Calculated properties

crystal & space group & system & functional & remark & result \\
\hline
Si (silicon) & Fd-3m & Ge dopant at an Si lattice site, 1/2⟨110⟩{001} Lomer edge dislocation,, Burgers vector 1/2⟨110⟩, line along ⟨110⟩, glide plane (001), core structure: 5/7 ring, one defect per 15.4 Å of line & HSE06 on r2SCAN geometries & the same calculation in r2SCAN missed its lab check; the crystal between the cell's cores is strongly sheared & binding energy to the dislocation (positive = attractive) at a Fermi level 0.23 eV above the VBM 0.21 eV; binding energy to the dislocation (positive = attractive) at a Fermi level 0.93 eV above the VBM 0.21 eV \\
SiC (silicon carbide) & P63mc & As substituting for Si at the 30° Si-core basal Shockley partial, 4H polytype, Burgers vector 1/3⟨1-100⟩, line along ⟨11-20⟩, glide plane (0001), core structure: glide set, with its core atoms paired along the line, one defect per 12.3 Å of line & DFT (r2SCAN) & this method missed its lab check in Si & defect–dislocation interaction energy at defect charge q = +1, with attraction counted as positive 0.81 eV \\
GaAs (gallium arsenide) & F-43m & substitutional Fe on the Ga site at the Ga-core 30° Shockley partial, Burgers vector 1/6⟨112⟩, line along ⟨110⟩, glide plane (111), core structure: glide set, with its core atoms paired along the line, one defect per 16.0 Å of line & HSE06 on r2SCAN geometries & the same calculation in r2SCAN missed its lab check in Si; includes the potential of a charged line, which depends on the cell & binding energy to the dislocation (positive = attractive) at a Fermi level 0.42 eV above the VBM 0.70 eV; binding energy to the dislocation (positive = attractive) at a Fermi level 1.27 eV above the VBM 0.15 eV \\